First-principles data

crystal, symmetry, system, functional, remark, result
normal O site near the interface of an amorphous HfO2 film on amorphous InGa3Zn2O8, -, "2.0 Å into the amorphous HfO2 from interface 2, total charge +1, reaction: O-H → H on another O, sought towards the channel's middle", r2SCAN + harmonic transition-state theory, one path at one site in one model; only H's modes are counted; no tunnelling; not checked against measurements, "KIE (kH/kD) of the forward reaction at 125 °C 2.0; KIE (kH/kD) of the forward reaction at 400 °C 1.6; ratio of reverse rate constants for H and D, kr(H)/kr(D), at 125 °C 3.5; ratio of reverse rate constants for H and D, kr(H)/kr(D), at 400 °C 2.3"
cubic CoSi2, "Fm-3m, no. 225", "CaF2 prototype, tensile axis ∥ [100], constant hydrostatic P = 8 GPa, other σij relaxed, σ = ε = 0 under pressure alone", RPBE, past the first instability in r2SCAN, σ_true at 60% tensile strain 43.1 GPa; σ_true at 62.5% tensile strain 43.1 GPa; σ_true at 65% tensile strain 43.0 GPa; σ_true at 67.5% tensile strain 42.9 GPa; σ_true at 70% tensile strain 42.6 GPa
"Mg–Rh pair (neutral atoms, isolated)", -, lowest-energy electronic state found, scalar-relativistic r2SCAN, -, E_HOMO at R = 0.5 Å -4.67 eV; E_HOMO at R = 0.6 Å -5.02 eV; E_HOMO at R = 0.7 Å -5.41 eV; E_HOMO at R = 0.8 Å -4.02 eV; E_HOMO at R = 0.9 Å -3.49 eV; E_HOMO at R = 1 Å -3.31 eV
the gas-phase dissociative electron attachment e⁻ + SiF3(NiPr2) → SiF3 + NiPr2⁻, -, -, PBE0-D3(BJ)//ωB97X-D3(BJ), not checked against measurements, 0 K thermochemical threshold energy 3.67 eV
the reaction cyclo[CH(O)CHCHCHCHCH]* + O* → cyclo[CCH(O)CHCHCHCH]* + OH* on Ru(10-11), -, -, harmonic transition-state theory on optB88-vdW//rev-vdW-DF2, the same calculation in rev-vdW-DF2 missed its lab check on barriers, "lg(kf/s⁻¹) at 200 °C, site-normalised, unit coverages -2.9; lg(kf/s⁻¹) at 300 °C, site-normalised, unit coverages -0.1; lg(kf/s⁻¹) at 400 °C, site-normalised, unit coverages 1.8; lg(k_rev/s⁻¹) at 300 °C, site-normalised, unit coverages 5.5"
Pd_5 on fully CH3-terminated Si(111) (one CH3 on each top Si atom), -, "putative global minimum, unreacted with the surface", r2SCAN+rVV10, this method missed its lab check; may include a change of the surface itself; a much lower form may have been missed; rests on an intact structure that is metastable against reacting with the surface, dissociation energy into adsorbed 3-atom and 2-atom clusters 2.48 eV
Ti_Sc substitution at the Σ5 (310)[001] STGB in Cu3Au-type Al3Sc, -, solute coverage 0.95 atoms/nm², r2SCAN meta-GGA, -, minimum Ti-Al distance 2.77 Å; minimum Ti-Sc distance 3.41 Å; solute-induced expansion normal to the boundary (relative to the clean boundary) -0.03 Å
"h-BN-like Al0.67Sc0.33N with 16.7% Ga substitution on the cation sublattice, layers constrained to be planar", -, "epitaxially strained to the (0001) plane of the wurtzite phase at +2% biaxial strain, single Al24Sc16Ga8N48 SQS", r2SCAN+rVV10, -, volume per cation 21.54 Å³; c-to-a ratio 1.341; mean in-plane stress (tensile positive) -13.0 GPa
zircon (ZrSiO4), -, "V_Si center, lowest-energy structure taken separately for each charge", r2SCAN meta-GGA, a doubtful state; not checked against measurements, "(1−/4−) level relative to the valence band maximum 2.05 eV; dε(-1/-4)/dP, referenced to the VBM 22 meV/GPa; shift per unit pressure of the (-1/-4) trap depth measured from the conduction band edge, EC − ET 6 meV/GPa"
gas-phase dissociative electron attachment e⁻ + Zr(CF3)(OMe)3 → Zr(OMe)3 + CF3⁻, -, -, ωB97M-V//ωB97X-D3(BJ), not checked against measurements, 0 K thermochemical threshold energy 1.49 eV
"RuI3/RuSi(110) (CsCl-type, Ru/Si-terminated)", -, -, rev-vdW-DF2, -, "adsorption zero-point energy difference, adsorbed minus free state 0.03 eV; q_Bader(ads) -0.87 e; ΔΦ upon adsorption (1 adsorbate per 0.97 nm²) -0.33 eV; highest harmonic wavenumber of the adsorbate 206 1/cm"
isolated copper adatom on the (110) surface of molybdenum subjected to 3% tensile biaxial strain, -, -, DFT (PBEsol), the same calculation in r2SCAN+rVV10 missed its lab check on metal adatoms, "E_ads (vs. isolated atom, negative = bound) -3.764 eV"
N in place of one Mo atom 1.1 Å below the Si-terminated tetragonal MoSi2(112) surface, -, N relaxes off the site, rev-vdW-DF2, this method missed its lab check on pure metals, "substitutional impurity formation energy (μ_N set by gaseous NH3 minus 3/2 H2, μ_Mo by bulk solid Mo) 2.83 eV; solute segregation energy (zero at the corresponding site 5.0 Å deep, negative where this site is more stable) -1.95 eV"
reaction Cu(hfac)2* → Cu(hfac)* + hfac* on Al-terminated θ-CuAl2(001) precovered with 15.9 Al per nm², -, "1.83 nm² cell, hfac: hexafluoroacetylacetonate", harmonic transition-state theory on RPBE//rev-vdW-DF2, "it may split as it lands; may be too fast, as any rise to the separated fragments isn't counted", "200 °C forward rate constant, log10(k/s⁻¹) 11.2; 300 °C forward rate constant, log10(k/s⁻¹) 11.4; 400 °C forward rate constant, log10(k/s⁻¹) 11.5"
amorphous In-Ga-Zn oxide (In:Ga:Zn = 2:3:1), -, "O atom (bonded to 2 Ga and 1 Zn; 2.94 Å from the defect) at interstitial H (charge -1; as a hydroxyl; nearest metals Ga at 2.3 Å, Ga at 2.4 Å, Ga at 2.5 Å, In at 2.5 Å and In at 2.8 Å)", r2SCAN meta-GGA, "such values missed their lab check; a learned potential made the glass; it may ionize in a larger cell; metals trap two of the electrons, and in HSE06 such forms are almost never as stable as charge +1", C_Q (e²qQ/h) of ¹⁷O 4.20 MHz; η (EFG) 0.73
the reaction Ni(CH2CCH2)(Cp)* → Ni(Cp)* + CH2CCH2* on Ni-terminated δ-Ni2Si(100) (axes b < a < c), -, -, r2SCAN+rVV10//rev-vdW-DF2, the same calculation in rev-vdW-DF2 missed its lab check, energy barrier for the surface reaction from the adsorbed initial state 0.28 eV
the gas-phase dissociation Ti(NH2)(NMe2) → Ti(NMe2) + NH2, -, -, CCSD(T)//ωB97X-D3(BJ), not checked against measurements; a structure keeps a stray imaginary mode; a ground state's spin is unsure, "bond strength (BDE, 0 K) 4.25 eV"
"In-Ga-Zn oxide (amorphous, 1:4:1 metal atomic ratio)", -, "O atom (bonded to 3 Ga; to 3 Ga and 1 Zn without the defect; 3.92 Å from the defect) at interstitial H (charge -1; as a hydroxyl; nearest metals Ga at 2.4 Å, Ga at 2.5 Å, In at 2.6 Å, Ga at 2.7 Å and In at 2.9 Å)", r2SCAN meta-GGA, "such values missed their lab check; a learned potential made the glass; metals trap two of the electrons, and in HSE06 such forms are almost never as stable as charge +1; includes a lasting rearrangement of the glass", C_Q (e²qQ/h) of ¹⁷O 4.15 MHz; η (EFG) 0.58
splitting of a free CoF4 molecule into neutral CoF3 and F fragments, -, -, r2SCAN-D4//ωB97X-D3(BJ), not checked against measurements, "bond strength (BDE, 0 K) 2.54 eV"
the gas-phase dissociative ionization e⁻ + WF6(NMe3) → WF5(NMe3)⁺ + F + 2 e⁻, -, -, r2SCAN-D4//ωB97X-D3(BJ), not checked against measurements, 0 K thermochemical threshold energy 11.65 eV
gas-phase DEA reaction MoHCl3 + e⁻ → MoHCl2 + Cl⁻, -, -, r2SCAN-D4//ωB97X-D3(BJ), not checked against measurements, 0 K thermochemical threshold energy 0.49 eV
wurtzite GaN with 8.33% Lu on the cation sublattice, -, "(0001) thin film, in-plane biaxial strain 0%, one Ga44Lu4N48 quasirandom supercell, homogeneous ferroelectric switching along the path through the planar h-BN-like configuration", r2SCAN+rVV10, this method missed its lab check; real films switch at far lower fields, "Ec (intrinsic, max. path slope, forward) 41.4 MV/cm; Ec,int from the path's maximum slope, backward direction 41.5 MV/cm"
gas-phase reaction GeF → Ge + F, -, -, PBE0-D3(BJ), -, interatomic distance from germanium to the fluorine atom of the leaving ligand in the reactant 1.752 Å; overall Wiberg-Mayer bond order between the leaving ligand and the rest of the complex 0.82; relaxed force constant (1/compliance constant) of the scissile bond 388 N/m; sum of Bader atomic charges over the leaving ligand in the reactant -0.73 e; electronic dissociation energy to unrelaxed fragments 505 kJ mol⁻¹
ZrNiH3, Cmcm, "r2SCAN structure, axes a < c < b", LAK, -, "ρ₀λ product along a (constant mean free path approximation) 11.8 ×10⁻¹⁶ Ω m²; ρ₀λ product along b (constant mean free path approximation) 18.4 ×10⁻¹⁶ Ω m²; product of bulk resistivity and electron mean free path for current along c, with constant mean free path 14.1 ×10⁻¹⁶ Ω m²; resistivity times electron mean free path (same λ for all states, from the directional mean of the conductivity) 14.3 ×10⁻¹⁶ Ω m²"
reaction TiI4(g) + 4 SiH4(g) → TiSi2(s) + 2 SiI2(g) + 8 H2(g), -, -, r2SCAN+rVV10//rev-vdW-DF2, "this method missed its lab check, putting depositions too far uphill", "electronic contribution to the reaction energy 3.10 eV; ΔrG at 200 °C, pi = 1 bar for every gas 0.02 eV; ΔrG at 300 °C, pi = 1 bar for every gas -0.56 eV; ΔrG at 400 °C, pi = 1 bar for every gas -1.15 eV"
OH-covered SiO2 (101) surface (α-cristobalite model) with 4.9 (Si-O)3Si-OH groups per nm², -, "etch step (*O)3Si(OH) + HF(g) + H2O(g) → (*O)2SiF(OH) + *OH + H2O(g) (HF breaking the Si-O back bond, with H2O as the proton's relay), surface unit cell of 1.63 nm²", ωB97M-V//r2SCAN+rVV10 with a CCSD(T) cluster correction, not checked against measurements, "total adsorption energy of both molecules before reaction, negative if bound -1.14 eV; energy change of reaction, separated reactants to products after desorption 0.04 eV; ΔE from separated reactants to adsorbed products, prior to desorption -0.41 eV"
the gas-phase dissociation SH(OMe)⁻ → SH⁻ + OCH3, -, -, ωB97M-V//ωB97X-D3(BJ), not checked against measurements, energy of dissociation at 0 K 0.47 eV
corundum (Al2O3), -, "V_Al center, charge +2, spin 3/2, about C1 symmetry, nucleus: Al with 6 O at 1.82 to 1.99 Å, 1.94 Å from the atom with the most spin", HSE06 hybrid DFT, "a lower, rearranged state exists; the state is in doubt; the isotropic part lacks core polarization", aluminum-27 A-tensor principal value closest to zero -7.03 MHz; ²⁷Al principal hyperfine constant Aii (middle in magnitude) -8.27 MHz; largest-magnitude principal value of the ²⁷Al hyperfine tensor -8.43 MHz
amorphous AlF3, -, "reaction Al(C2H5)2* + F* + C2H6(g) → Al(C2H5)3* + HF(g) at a top Al atom (originally bonded to 5 F), 1.39 nm² cell", rev-vdW-DF2//r2SCAN+rVV10, not checked against measurements; a state may be metastable; one site of one small amorphous model, reaction energy of the ligand's uptake 3.06 eV
bare Cu(111) slab, -, "reaction hexyne → C6H9* + H* (by C-H scission; hexyne = 3-hexyne), 0.88 nm² slab cell, gas phase at 10 Pa", transition-state theory on optB88-vdW//r2SCAN+rVV10, r2SCAN+rVV10 missed its lab check on sticking probabilities, "Ea(from adsorbed state, 250 °C) in the Arrhenius rate law 1.15 eV; base-10 logarithm of the unimolecular rate constant from the adsorbed state in s⁻¹ at 250 °C 2.6; lg(k_rev/s⁻¹), T = 250 °C 7.4; log10 of the reactive sticking probability at 250 °C -3.4"
cuprite (Cu2O), -, -, rev-vdW-DF2, not checked against measurements, harmonic ΔG of formation from Cu(s) + O2(g) at 200 °C and 1 bar O2 -0.346 eV atom⁻¹; harmonic ΔG of formation from Cu(s) + O2(g) at 300 °C and 1 bar O2 -0.322 eV atom⁻¹; harmonic ΔG of formation from Cu(s) + O2(g) at 400 °C and 1 bar O2 -0.298 eV atom⁻¹
wurtzite GaN, "P6_3mc, no. 186", "Fe_Ga-V_N pair, charge 0, spin 2, about Cs symmetry, nucleus: N with 3 Ga at 1.91 to 1.94 Å and 1 Fe at 2.02 Å, 2.02 Å from the atom with the most spin, mean of 2 alike", HSE06 hybrid DFT, -, atomic p spin population ρp (PAW sphere) 0.030 electrons